Calculated properties

clean Pt(111) surface, Si atom (in C5H16NSi2; bonded to N and 3 C) of reacted SiMe3(NHSiMe3) (split into C5H16NSi2 (on Pt) and CH3 (on Pt)), coverage 0.94 per nm²
functional: RPBE ΔSCF on r²SCAN+rVV10 geometries
remark: not checked against measurements; other products may be lower
core-level Si 2p3/2 binding-energy shift (relative to Si bonded to N and 3 C in gaseous SiMe3(NHSiMe3), after adding the adsorbate-free surface's work function): 0.21 eV

bare Al(111), reaction TiCl4 → TiCl3* + Cl* (dissociative adsorption), 1.10 nm² cell
functional: rev-vdW-DF2//r²SCAN+rVV10
remark: r2SCAN+rVV10 missed its lab check on barriers; a structure isn't fully relaxed
activation energy from the adsorbed state: 0.18 eV
ΔE‡ measured from the infinitely separated reactants: -1.00 eV
reverse activation barrier E$_a$(rev): 0.04 eV
overall reaction barrier, maximum energy rise from any state to a subsequent state: 0.18 eV

the gas-phase protolysis Ti(CH3)2Cp2 + HCOOH → Ti(HCOO)(CH3)2Cp + CpH
functional: PW6B95-D3(BJ)//ωB97X-D3(BJ)
remark: the same calculation in ωB97M-V missed its lab check on activation energies; part of the path wasn't followed, so the barrier may be higher
enthalpy of the singlet transition state relative to the separated reactants at 298 K: 103.2 kJ/mol

amorphous La2Si2O7, one N2 molecule, at one cell's bottleneck, centred 1.74 Å from the nearest atom of the undisturbed glass, closest contact N to O 2.43 Å, at the transition state
functional: r²SCAN+rVV10
remark: a learned potential made the glass; bonds of the glass change; what the saddle joins is unconfirmed; a lower path may be missing; the top is approximate, as no saddle converged
QTAIM charge of the molecule: -0.11 e
bond distance within the molecule: 1.114 angstrom
max. glass-atom displacement: 1.30 angstrom
glass strain energy: 1.39 eV

C vacancy with added 3 H near the interface of SiO2 on the polar faces of 4H-SiC, 3.8 Å into the 4H-SiC from interface 1, the Si face, (0001), of 4H-SiC against SiO2
functional: HSE06
remark: one site in one model; this method missed its lab check
C-13 Fermi-contact coupling constant of the atom with the highest spin density, charge state +2: 70.6 MHz

vanadium-on-tin defect in a suspended monolayer of 1T-SnS$_2$
functional: r²SCAN+rVV10
favored charge state with the Fermi energy at the gap centre: 0.00 e

Hf1 O4 Zr1 (#7), complex formed by tungsten on the hafnium site and interstitial hydrogen ($\mathrm{W_{Hf}}$–$\mathrm{H_{i}}$), polar orthorhombic phase, Hf and Zr in alternate (001) planes, charge -1, spin 1, about C1 symmetry
functional: DD-PBE0 on HSE06 geometries
total spin population on the H atoms: 0.07 electrons
total spin population on the Hf atoms: 0.03 electrons
total spin population on the O atoms: 0.40 electrons
total spin population on the W atoms: 1.44 electrons
total spin population on the Zr atoms: 0.06 electrons

interstitial Co in densified vitreous SiO$_2$, charge -1, Fermi level at mid-gap, mean over cells' lowest sites
functional: HSE06 on r²SCAN geometries
remark: not checked against measurements; the glass is a bond-switching model
E$_{sol}$ vs. isolated Co atom: 1.21 eV

HfSiO4 (I41/amd), Al on Si's site next to interstitial H, in its lowest form at each charge
functional: HSE06
remark: the pair may not be bound; not checked against measurements
change in charged-state formation energy at E$_F$ = VBM, q = -2, hydrostatic ΔV/V = -1.5%: 194 meV
change in charged-state formation energy at E$_F$ = VBM, q = -2, hydrostatic ΔV/V = +1.5%: -200 meV
strain-induced shift in formation energy under -2% in-plane biaxial strain on (001), q = -2, E$_F$ = E$_{VBM}$: 74 meV
strain-induced shift in formation energy under +2% in-plane biaxial strain on (001), q = -2, E$_F$ = E$_{VBM}$: -92 meV
strain-induced shift in formation energy for the lowest-energy defect orientation, uniaxial stress along [100], -1% strain, q = -2, E$_F$ = E$_{VBM}$: 5 meV
strain-induced shift in formation energy for the lowest-energy defect orientation, uniaxial stress along [100], +1% strain, q = -2, E$_F$ = E$_{VBM}$: -34 meV

zinc-blende GaSb (F-43m), I on Sb's site, in the growth that favours it most, with chemical potentials relative to the elements of -1.06 eV for I and -0.42 eV for Sb
functional: r²SCAN+rVV10 with HSE06 band edges
remark: an unsure finite-size correction; not checked against measurements
formation energy in the +2 charge state with the Fermi level at the valence band maximum: 1.16 eV
formation energy in the 0 charge state with the Fermi level at the valence band maximum: 2.63 eV
formation energy in the -1 charge state with the Fermi level at the valence band maximum: 3.67 eV
formation energy in the -2 charge state with the Fermi level at the valence band maximum: 4.48 eV
formation energy in the -3 charge state with the Fermi level at the valence band maximum: 6.08 eV
formation energy with the Fermi level at midgap: 2.04 eV

Al1 Sb1 (#216), Ge substituting for Al at the Al core of a 90° Shockley partial, Burgers vector 1/6⟨112⟩, line along ⟨110⟩, glide plane (111), core structure: glide set, with the double-period reconstruction, one defect per 17.5 Å of line
functional: r2SCAN
remark: this method missed its lab check in Si; includes the potential of a charged line, which depends on the cell
segregation energy to the dislocation with E$_F$ at VBM + 0.31 eV, sign chosen so that positive means attraction: 1.02 eV
segregation energy to the dislocation with E$_F$ at VBM + 0.85 eV, sign chosen so that positive means attraction: 1.02 eV

amorphous phase of In-Ga-Zn-O with 3:2:1 cation stoichiometry, O atom (bonded to 1 In and 2 Ga; to 3 In and 1 Ga without the defect; 3.45 Å from the defect) at an O vacancy holding two H (charge 0; as two H on metals; the missing O was bonded to 2 In and 2 Ga; nearest metals Ga at 1.6 Å, Ga at 1.9 Å, In at 2.9 Å, In at 3.4 Å and In at 3.5 Å)
functional: r2SCAN
remark: such values missed their lab check; a learned potential made the glass; includes a lasting rearrangement of the glass
¹⁷O quadrupolar coupling constant C_Q: 4.15 MHz
asymmetry parameter η of the electric field gradient tensor: 0.74